Calculated properties

When NbTaLi₂O₆ (No. 38) (+0.5% (001) biaxial strain) is calculated with revTPSS, the energy relative to the unstrained structure is 0.250 meV per atom and the avg. in-plane stress (+ = tension) is 0.680 GPa.
When Ag₄O₃ (No. 141) is calculated with r2SCAN (remark: without LO-TO splitting), the highest phonon wavenumber at q = 0 (without LO–TO splitting) is 527 cm⁻¹.
When TiHf₃C₄ (No. 221) is calculated with PET-OMAD-S (machine-learned potential), the longitudinal wave velocity of the polycrystalline aggregate is 6.318 km s⁻¹, the transverse wave speed c_T in a polycrystalline solid is 3.765 km s⁻¹ and the Debye temperature from elastic constants is 545.9 K.
We ran HSE06 on Pb2AlTaO6 (Fm-3m) and found that its calculated E_g^dir is 3.779 eV.
We ran PBEsol on SnAg₂BeTe₄ (No. 121) and found that its volume is 29.4 Å³ per atom.
We ran PBEsol on CaSe₃ (No. 63) and found that its formation energy is -0.83 eV atom⁻¹.
We ran TPSS on AgBa₂ (No. 164) and found that its DOS within ~0.2 eV of E_F is 1.020 states/eV per atom and its Fermi-surface average of v_F is 3.648 10⁵ m/s.
When CdMg₅S₂Se₄ (No. 1) is calculated with r2SCAN, the crystal density is 3.339 g/cm3, the nearest-neighbor distance averaged over all atoms is 2.501 Å, the unit-cell parameter a is 7.200 Å, the lattice parameter b is 7.201 Å, the c-axis lattice parameter is 7.206 Å and the avg. NN distance at the Mg site (4 neighbors) is 2.537 Å.